{"formula": "clean Mo(110)", "case": "surface Mo atom (bonded to H and 10 Mo, and to Al of the adsorbate; 0.1 Å above the adsorbate-free surface's top heavy atom) beside reacted AlHMe2 (split into CH3Al (on Mo), H (on Mo) and CH3 (on Mo)), coverage 0.89 per nm²", "xc": "RPBE ΔSCF on r²SCAN+rVV10 geometries", "remark": "its lab check passed, but had no case like this; other products may be lower", "core-level Mo 3d5/2 binding energy (from the Fermi level, calibrated to one measured line) [eV]": 227.73, "core-level Mo 3d5/2 binding-energy shift (relative to the substrate's own line) [eV]": -0.17}